First-principles data

PdNiGe2 in #31, superlattice with 2/2 periodicity by DFT (PBE) => average distance between Pd and its 10 nearest neighbours 2.736 angstrom
HfNbCN in R3m, 2 + 2 superlattice by r2SCAN meta-GGA => mass density 10.78 g/cm³, average nearest-neighbor distance ⟨d_NN⟩ 2.224 angstrom, lattice parameter a 3.189 angstrom, c-axis lattice parameter 31.20 angstrom, average distance between Hf and its 6 nearest neighbours 2.254 angstrom, average distance between Nb and its 6 nearest neighbours 2.256 angstrom
Cd2AsI, isolated sheet by revPBE+D3(BJ)+SOC => ionization potential 3.97 eV
MoSTe, isolated sheet, double layer, 180° relative rotation, S facing a hollow of the other layer by PBE+D3(BJ) (remark: doubtful) => electron affinity χ 3.30 eV
Ca2TeSe in P4/mmm, 3 + 3 superlattice by DFT (PBEsol) => mass density 4.193 g/cm³, average nearest-neighbor distance ⟨d_NN⟩ 2.962 angstrom, lattice parameter a 4.321 angstrom, c-axis lattice parameter 18.24 angstrom, average distance between Te and its 6 nearest neighbours 3.091 angstrom, average distance between Se and its 6 nearest neighbours 3.011 angstrom
GeSe, sheet by rev-vdW-DF2 => lattice parameter a 3.636 angstrom, average nearest-neighbor distance ⟨d_NN⟩ 2.547 angstrom, thickness between the outermost atoms 1.442 angstrom
ordered Hf0.5Ti0.5Si0.5Ge0.5 in #51, superlattice with 2/2 periodicity by DFT (PBEsol) => enthalpy of formation -0.53 eV/atom
MoSiC2 in #186 by PET-OMat-S (machine-learned potential) => VRH shear modulus G 74.17 GPa, Hill-averaged Young's modulus 197.9 GPa, second-order elastic constant C11 301.4 GPa, second-order elastic constant C12 161.6 GPa, second-order elastic constant C13 114.2 GPa, second-order elastic constant C33 415.1 GPa
GaS, isolated sheet by SCAN (remark: doubtful: it includes the strain energy of another functional's geometry) => enthalpy of formation -0.75 eV/atom
Co4WTi in #216 by MACE-MPA-0 (machine-learned potential) => V/N 12.2 Å³ per atom
SnZrS3Te in #1, superlattice with 1/1 periodicity by PBE0@PBE => calculated E_g 2.35 eV
ordered Hg0.5Zn0.5Se0.5S0.5 in #160, superlattice with 2/2 periodicity by PBEsol+D3 => enthalpy of formation -0.42 eV/atom
NiPdSi2 in P21/m by MACE-MPA-0 (machine-learned potential) => enthalpy of formation -0.52 eV/atom
WO3 in Pm-3m by DFT (PBE) (remark: doubtful) => m_e* 0.24 m₀ [expt.: WO3 (P21/c): electron mass = 0.9 m_e (298 K, approximate value)]
ordered In0.5Ga0.5Te, isolated sheet, two monolayers stacked with a 180° twist, tellurium above gallium by PBE+D3(BJ) => lattice parameter a 4.181 angstrom, average nearest-neighbor distance ⟨d_NN⟩ 2.691 angstrom, thickness between the outermost atoms 13.90 angstrom, distance between the centres of the two layers 8.582 angstrom
CrTiN2 in #123, superlattice with 1/1 periodicity by vdW-DF-C09 (remark: doubtful: it includes the strain energy of another functional's geometry) => enthalpy of formation -1.54 eV/atom
Hf2LaKO6 in #25 by SevenNet-0+D3(BJ) (machine-learned potential) => V/N 13.9 Å³ per atom
MoSeTe, isolated sheet, bilayer, 0° twist, Se at the hollow site by HSE06 hybrid DFT (remark: doubtful) => electron affinity χ 3.32 eV
SnZrS2SeTe in #156, superlattice with 1/1 periodicity by optB88-vdW => calculated E_g 0.00 eV
Al4NiRhRuCu in #6, superlattice with 2/2 periodicity by r2SCAN meta-GGA => V/N 12.8 Å³ per atom
AlScBi2O6 in #160, superlattice with 1/1 periodicity by RPBE => hole eff. mass (directional harmonic avg.) 1.586 m₀
SnTiO4 in #65, superlattice with 1/1 periodicity by PET-OMat-S (machine-learned potential) => V/N 11.7 Å³ per atom
InGaSb2 in P3m1 by DFT (PBE) (remark: doubtful: it includes the strain energy of another functional's geometry) => enthalpy of formation -0.10 eV/atom
MoTe2, isolated sheet, parallel-stacked bilayer, Te on top of Te by HSE06@PBE => calculated smallest direct gap 1.611 eV
Ga4Sb3As in Cm by MACE-MPA-0+D3(BJ) (machine-learned potential) => enthalpy of formation -0.15 eV/atom
TaTiB4 in P6/mmm, 1 + 1 superlattice by DFT (PBEsol) => density of states N(E) averaged over approximately E_F ± 0.4 eV 0.229 states/eV per atom
PtAu in Cmmm, 1 + 1 superlattice by SCAN => density of states N(E) averaged over approximately E_F ± 0.4 eV 0.587 states/eV per atom
ordered Mo0.5W0.5N in #164, superlattice with 3/3 periodicity by PET-OMat-S (machine-learned potential) => enthalpy of formation -0.38 eV/atom
HfSeTe, isolated sheet, bilayer, 0° twist, Te atop Hf by DFT (PBE) => density of states N(E) averaged over approximately E_F ± 0.2 eV 0.215 states/eV per atom
HgZnMn6CN in #99, superlattice with 1/1 periodicity by DFT (PBE) => enthalpy of formation -0.08 eV/atom
SnGeSe4 in P-3m1, 1 + 1 superlattice by PBE+D3(BJ) => V/N 23.8 Å³ per atom
ZrSc2As2S2 in #47 by MACE-MPA-0 (machine-learned potential) => V/N 21.4 Å³ per atom